Computed values

the study of doping limits (r2SCAN+rVV10, against HSE06's band edges) gives SmSb3Se6 [#11] a p-type doping limit above the valence-band top of 0.08 eV and a n-type doping limit below the conduction-band bottom of 0.68 eV. the study of doping limits (r2SCAN+rVV10, against HSE06's band edges) gives tetragonal In$_2$SeS$_2$ [I4$_1$md] a p-type doping limit above the valence-band top of 0.47 eV. the study of doping limits (r2SCAN, against HSE06's band edges) gives monoclinic Y$_3$BiS$_6$ (yttrium bismuth sulfide) [P2$_1$/m] a p-type doping limit above the valence-band top of 0.30 eV and a n-type doping limit below the conduction-band bottom of 0.38 eV. the study of doping limits (r2SCAN+rVV10, against HSE06's band edges) gives orthorhombic CsAgZrTe$_3$ (cesium silver zirconium telluride) [Cmcm] a p-type doping limit above the valence-band top of -0.31 eV. the study of doping limits (r2SCAN+rVV10, against HSE06's band edges) gives Hg3TeS2 [C2] a p-type doping limit above the valence-band top of -0.29 eV, a n-type doping limit below the conduction-band bottom of 0.21 eV and a lower doping limit of -0.29 eV. the study of doping limits (r2SCAN, against HSE06's band edges) gives tetragonal CuCdGaS$_3$ (copper cadmium gallium sulfide) [I$\bar{4}$2d] a p-type doping limit above the valence-band top of 0.33 eV, a n-type doping limit below the conduction-band bottom of 0.36 eV and a lower doping limit of 0.33 eV. the study of doping limits (r2SCAN, against HSE06's band edges) predicts that tetragonal Mg$_2$HgZnS$_4$ (magnesium mercury zinc sulfide) [I$\bar{4}$] has a p-type doping limit above the valence-band top of 0.38 eV and a n-type doping limit below the conduction-band bottom of 0.23 eV. the study of doping limits (r2SCAN, against HSE06's band edges) gives Sr4CaO5 [R-3m] a p-type doping limit above the valence-band top of 0.23 eV and a n-type doping limit below the conduction-band bottom of -0.25 eV. the study of doping limits (r2SCAN, against HSE06's band edges) predicts that bixbyite In$_2$O$_3$ has a p-type doping limit above the valence-band top of 0.94 eV and a n-type doping limit below the conduction-band bottom of -2.19 eV. the study of doping limits (r2SCAN, against HSE06's band edges) gives cubic Sr$_2$AlNbO$_6$ (strontium aluminum niobium oxide) [Fm$\bar{3}$m] a p-type doping limit above the valence-band top of 0.82 eV. the study of doping limits (r2SCAN, against HSE06's band edges) gives triclinic Sc$_3$Ga$_5$O$_{12}$ (scandium gallium oxide) [P$\bar{1}$] a p-type doping limit above the valence-band top of 1.02 eV and a n-type doping limit below the conduction-band bottom of 0.04 eV. the study of doping limits (r2SCAN, against HSE06's band edges) gives orthorhombic Rb$_2$SnO$_2$ (rubidium tin oxide) [P2$_1$2$_1$2$_1$] a p-type doping limit above the valence-band top of 0.06 eV. the study of doping limits (r2SCAN+rVV10, against HSE06's band edges) gives SnHgAg2Te2Se2 [#5] a p-type doping limit above the valence-band top of 0.20 eV and a n-type doping limit below the conduction-band bottom of -0.03 eV. the study of doping limits (r2SCAN, against HSE06's band edges) gives double perovskite Ba$_2$LuNbO$_6$ a p-type doping limit above the valence-band top of 1.00 eV and a n-type doping limit below the conduction-band bottom of -0.01 eV. the study of doping limits (r2SCAN, against HSE06's band edges) predicts that MgZn4Se5 [I-4] has a p-type doping limit above the valence-band top of -0.25 eV and a n-type doping limit below the conduction-band bottom of -0.09 eV. the study of doping limits (r2SCAN, against HSE06's band edges) gives orthorhombic Ca$_3$VN$_3$ (calcium vanadium nitride) [Cmcm] a p-type doping limit above the valence-band top of -0.08 eV and a n-type doping limit below the conduction-band bottom of -0.52 eV. the study of doping limits (r2SCAN, against HSE06's band edges) gives SrS3 [Pc] a p-type doping limit above the valence-band top of -1.03 eV. the study of doping limits (r2SCAN, against HSE06's band edges) gives trigonal Ba$_3$Bi$_2$TeO$_9$ [P$\bar{3}$c1] a p-type doping limit above the valence-band top of 0.42 eV. the study of doping limits (r2SCAN, against HSE06's band edges) predicts that triclinic NbSbO$_4$ [P$\bar{1}$] has a p-type doping limit above the valence-band top of 1.03 eV. the study of doping limits (r2SCAN+rVV10, against HSE06's band edges) gives tetragonal ZnBeTe$_2$ (zinc beryllium telluride) [I$\bar{4}$2d] a p-type doping limit above the valence-band top of -0.74 eV and a n-type doping limit below the conduction-band bottom of 0.91 eV. the study of doping limits (r2SCAN, against HSE06's band edges) predicts that tetragonal In$_3$AlP$_4$ (indium aluminum phosphide) [I$\bar{4}$2m] has a p-type doping limit above the valence-band top of -0.15 eV and a n-type doping limit below the conduction-band bottom of -0.502 eV. the study of doping limits (r2SCAN, against HSE06's band edges) predicts that orthorhombic CuGaTeS [I2$_1$2$_1$2$_1$] has a p-type doping limit above the valence-band top of -0.28 eV, a n-type doping limit below the conduction-band bottom of 0.58 eV and a lower doping limit of -0.28 eV. the study of doping limits (r2SCAN+rVV10, against HSE06's band edges) predicts that tetragonal Cu$_2$MgSnSe$_4$ (copper magnesium tin selenide) [I$\bar{4}$2m] has a p-type doping limit above the valence-band top of 0.12 eV, a n-type doping limit below the conduction-band bottom of 0.36 eV and a lower doping limit of 0.12 eV. the study of doping limits (r2SCAN, against HSE06's band edges) predicts that orthorhombic BaCaTi$_2$O$_6$ (barium calcium titanium oxide) [Amm2] has a p-type doping limit above the valence-band top of 1.32 eV. the study of doping limits (r2SCAN+rVV10, against HSE06's band edges) gives MgBe4Te5 [I-4m2] a p-type doping limit above the valence-band top of -0.60 eV and a n-type doping limit below the conduction-band bottom of 0.877 eV. the study of doping limits (r2SCAN, against HSE06's band edges) predicts that monoclinic Mg$_3$WO$_6$ (magnesium tungsten oxide) [P2$_1$/c] has a p-type doping limit above the valence-band top of 2.09 eV. the study of doping limits (r2SCAN, against HSE06's band edges) gives triclinic Cu$_2$ZnSnTe$_2$Se$_2$ [P1] a p-type doping limit above the valence-band top of -0.04 eV and a n-type doping limit below the conduction-band bottom of 0.40 eV. the study of doping limits (r2SCAN, against HSE06's band edges) gives orthorhombic AgZnGaS$_3$ (silver zinc gallium sulfide) [C222$_1$] a p-type doping limit above the valence-band top of 0.41 eV, a n-type doping limit below the conduction-band bottom of 0.74 eV and a higher doping limit of 0.74 eV. the study of doping limits (r2SCAN, against HSE06's band edges) predicts that monoclinic AuAsO$_4$ [C2/c] has a p-type doping limit above the valence-band top of 0.46 eV. the study of doping limits (r2SCAN, against HSE06's band edges) gives MgZnSn2As2P2 [C2] a p-type doping limit above the valence-band top of 0.39 eV and a n-type doping limit below the conduction-band bottom of -0.14 eV. the study of doping limits (r2SCAN, against HSE06's band edges) predicts that orthorhombic Y$_2$Mo$_3$O$_{12}$ (yttrium molybdenum oxide) [Pba2] has a p-type doping limit above the valence-band top of 1.88 eV. the study of doping limits (r2SCAN+rVV10, against HSE06's band edges) gives tetragonal Cu$_2$CdSnTe$_4$ (copper cadmium tin telluride) [I$\bar{4}$2m] a p-type doping limit above the valence-band top of -0.06 eV and a n-type doping limit below the conduction-band bottom of 0.288 eV.